Computed values

Formula  Space group  Case  experiment  Method  Remark  Conduction band minimum below the vacuum level [eV]
monoclinic ordered Ga0.5Al0.5Sb  Cm  (010) surface plane, 4.4 Å thick  -  HSE06@PBE  -  3.6
cubic Na2O (sodium monoxide)  Fm-3m  (111) surface plane, 9.6 Å thick  -  HSE06@PBE  -  1.3
GaAl4As5  I-4  (100) surface, 13.5 Å film  -  HSE06  -  4.2
monoclinic Hg2P3Cl  C2/c  (001) surface plane, 7.5 Å thick  -  PBEsol  doubtful: a missing or small moment may come from starting with too little spin, or none  5.2
tetragonal BiTaO4 (bismuth orthotantalate)  I41/amd  (110) surface plane, 10.5 Å thick  -  PBEsol  -  4.4
orthorhombic BN (boron nitride)  Fmm2  sheet, 2-layer stack  BN (cubic, F-43m): electron affinity -0.3 eV  rev-vdW-DF2  -  1.8
orthorhombic ordered W0.5Mo0.5O3  Pmc21  sheet, 3-layer stack  -  HSE06@PBE  doubtful  8.1
BaZn2As2  Pnma  (010) surface, 8.4 Å film  -  revPBE+D3(BJ)  -  2.8
lonsdaleite (carbon)  P63/mmc  (10-10) surface plane, H-passivated thin film, t = 4.4 Å  -  revPBE  -  1.0
tetragonal GaIn2P3  I-4m2  (100) surface plane, 6.1 Å thick  -  HSE06@PBE  -  4.6
ZrO2 (zirconium oxide)  -  (100) film, thickness t ≈ 10 Å  -  HSE06@PBE  -  3.1
HfSSe  P3m1  sheet, 2 layers  -  PW91  doubtful  5.1
rutile TiO2  P42/mnm  (001) surface, 7.3 Å film  TiO2 (rutile, P42/mnm): electron affinity 3.9 eV (approximate)  PBEsol  -  4.0
trigonal Pb3S2Se  P-3m1  (11-20) surface plane, 4.2 Å thick  -  PBEsol  -  3.2
KCl (muriate of potash)  -  (110) film, around 8 angstroms thick, outermost potassium swapped out for sodium  -  PBE  -  2.6
orthorhombic magnesium germanium nitride  -  (100) surface plane, 5.6 Å thick  -  HSE06@PBE  -  3.2
tetragonal LiAlO2 (lithium metaaluminate)  P41212  (001) surface plane, 4.7 Å thick  -  PBE  -  2.6
CaCd2As2  P-3m1  (11-20) surface, 6.7 Å film  -  BLYP  -  4.0
Ga5AlSe3S3  -  sheet  -  HSE03  doubtful  3.4
ordered InI0.25Cl0.75  -  sheet  -  vdW-DF-cx  doubtful  2.8
CdHgSTe  R3m  (11-20) surface, 8.7 Å film  -  PBE  -  4.4
In2SeS  P3m1  sheet, 1 layer  -  PBE+D3  doubtful  4.4
orthorhombic ordered Sn0.25Si0.75  Pmma  (100) surface plane, H-passivated thin film, t = 8.0 Å  -  PBE  -  3.9
NaInSe2  R-3m  (11-20) surface, 7.9 Å film  -  vdW-DF  -  3.5
trigonal ordered ZnSe0.5Te0.5  P3m1  (11-20) surface plane, 4.1 Å thick  -  HSE06@PBE  -  2.7
BiCl3 (bismuth(III) chloride)  -  sheet  -  WC  -  4.5
ilmenite-type magnesium metasilicate  -  (11-20) surface plane, 9.4 Å thick  -  PBE+D3(BJ)  -  2.9
trigonal ordered In0.5Al0.5As0.5Sb0.5  P3m1  (11-20) surface plane, 13.0 Å thick  -  PBE  -  4.1
monoclinic ZrSSe  C2/m  sheet, 1L  -  PBE  -  5.3
Ga3AsSb2  Imm2  (100) surface, 8.4 Å film  -  RPBE  -  3.8
B1 potassium fluoride  -  (001) surface plane, 21.2 Å thick  -  HSE06@PBE  -  0.7
rutile hafnium dioxide  -  (110) surface plane, 13.8 Å thick  HfO2 (phase not stated): electron affinity 2.5 eV  PBE  -  3.6